DFT results

ordered Mg0.25Cd0.5Hg0.25Te (space group P3m1, trigonal), ordered P3m1 structure with 10% unlike-atom pairs by HSE → energy relative to the P3m1 ordering with 20% unlike pairs -0.792 meV/atom
W2MoSiC4 (space group P3m1), P3m1 order with 40% unlike pairs by RPA@r2SCAN → energy relative to the P3m1 ordering with 20% unlike pairs -0.489 meV/atom
ordered Mg0.5Cd0.25Zn0.25S (space group P3m1, trigonal), ordered P3m1 structure with 30% unlike-atom pairs by GGA-PBEsol → energy relative to the P3m1 ordering with 20% unlike pairs 1.108 meV/atom
HfWSi2C4 (space group P3m1, trigonal), ordered P3m1 structure with 30% unlike-atom pairs by HSE (remark: doubtful: it includes the strain energy of another functional's geometry) → energy relative to the P3m1 ordering with 20% unlike pairs 26.24 meV/atom
NbMo2SiC4 (space group P3m1, trigonal), ordered P3m1 structure with 40% unlike-atom pairs by HSE (remark: doubtful: it includes the strain energy of another functional's geometry) → energy relative to the P3m1 ordering with 20% unlike pairs 23.09 meV/atom
WTiSi2C4 (space group P3m1, trigonal), ordered P3m1 structure with 10% unlike-atom pairs by LDA (remark: doubtful: it includes the strain energy of another functional's geometry) → energy relative to the P3m1 ordering with 20% unlike pairs -4.269 meV/atom
ZrNb2Si2C5 (space group P3m1, trigonal), ordered P3m1 structure with 10% unlike-atom pairs by PET-OMat-S (machine-learned potential) → energy relative to the P3m1 ordering with 20% unlike pairs -2.801 meV/atom